| formula | symmetry | case | method | remark | result |
|---|---|---|---|---|---|
| bare TiN(100) | - | reaction AlCl3 → AlCl2* + Cl* (dissociative adsorption), 1.16 nm² cell | transition-state theory on rev-vdW-DF2//r2SCAN+rVV10 | r2SCAN+rVV10 missed its lab check on barriers; its electronic state is in doubt | common logarithm of the rate constant in s⁻¹ for the adsorbed reactant to cross the barrier at 100 °C -2.8; common logarithm of the rate constant in s⁻¹ for the adsorbed reactant to cross the barrier at 200 °C 0.5; common logarithm of the rate constant in s⁻¹ for the adsorbed reactant to cross the barrier at 300 °C 2.6; common logarithm of the rate constant in s⁻¹ for the adsorbed reactant to cross the barrier at 400 °C 4.1 |
| Ti2AlC | #194 | mode I cleavage on (11-20), MAX-phase structure, cut between atomic planes 1.53 Å apart, with Ti, Al and C outermost on both sides | DFT-r2SCAN | r2SCAN probably overstates the clean faces' magnetism | energy per unit area to pull the two half-crystals rigidly apart by 0.15 Å 0.143 J/m2; energy per unit area to pull the two half-crystals rigidly apart by 0.3 Å 0.499 J/m2; energy per unit area to pull the two half-crystals rigidly apart by 0.45 Å 0.974 J/m2; energy per unit area to pull the two half-crystals rigidly apart by 0.6 Å 1.501 J/m2; energy per unit area to pull the two half-crystals rigidly apart by 0.8 Å 2.215 J/m2; energy per unit area to pull the two half-crystals rigidly apart by 1.05 Å 3.014 J/m2 |